Computed values

Within r2SCAN with HSE06 band edges, Au on top of InGaAs<sub>2</sub> (001) (remark: this method failed a lab check: a barrier's change between two contacts on one III–V crystal; this method failed a lab check: a barrier's change between two nitrides or other such compounds on Si or Ge) is found to have an electron barrier of 0.09 eV and a hole barrier of 0.43 eV.
Within r2SCAN+rVV10 with HSE06 band edges, Pb (111) bonded to polar orthorhombic hafnia-type HfO<sub>2</sub> (110) is found to have an electron barrier of 2.62 eV.
Tl on top of 4H-SiC (000-1) was studied in r2SCAN with HSE06 band edges (remark: this method failed its lab check), where its electron barrier equals 2.15 eV and its hole barrier equals 0.99 eV.
Within r2SCAN with HSE06 band edges, ZrIr3 on Si(111) (remark: this method failed its lab check) is found to have an electron barrier of 0.49 eV and a hole barrier of 0.63 eV.
Y<sub>3</sub>Si<sub>5</sub> on top of Si (111), with interfacial Ir was studied in r2SCAN with HSE06 band edges (remark: this method failed its lab check), where its electron barrier equals 0.25 eV and its hole barrier equals 0.87 eV.
Within r2SCAN+rVV10 with HSE06 band edges, Fe(110) on In2O3(110) (bixbyite structure) is found to have an electron barrier of -0.42 eV.
Within r2SCAN+rVV10 with HSE06 band edges, monolayer HfSe<sub>2</sub>/Ru (10-10) (remark: this method failed a lab check: a barrier's change between two contacts, against spectra) is found to have an electron barrier of 0.301 eV and a hole barrier of 0.835 eV.
I4/mcm Mo2B(101) on P-3m1 MgI2(0001) was studied in r2SCAN+rVV10 with HSE06 band edges (remark: this method failed a lab check: a barrier's change between two metals on one substrate), where its electron barrier equals 0.46 eV and its hole barrier equals 3.68 eV.